We ran PBEsol on HSE06 geometries on calcium on the gallium site next to zirconium on the gallium site in beta-gallia (C2/m, monoclinic) (charge +1, spin 1/2, on the Ga site with 6 O at a mean 2.00 Å and the Ga site with 6 O at a mean 2.00 Å, about C1 symmetry, nucleus: Ga with 4 O at 1.80 to 1.91 Å, 1.91 Å from the atom with the most spin) (remark: the isotropic part lacks core polarization) and found that its ⁶⁹Ga isotropic hyperfine coupling is -55.3 MHz and its axial hyperfine coupling constant b of ⁶⁹Ga (with A∥ = a + 2b) is 1.50 MHz. When Mn on Ga's site next to Si on Ga's site in wurtzite GaN (P63mc) (charge +1, spin 2, about Cs symmetry, nucleus: Ga with 4 N at 1.93 to 2.01 Å, 3.13 Å from the atom with the most spin, mean of 2 alike) is calculated with HSE06 (remark: the isotropic part lacks core polarization), the ⁶⁹Ga isotropic hyperfine coupling is 11.5 MHz and the axial hyperfine coupling constant b of ⁶⁹Ga (with A∥ = a + 2b) is 0.74 MHz.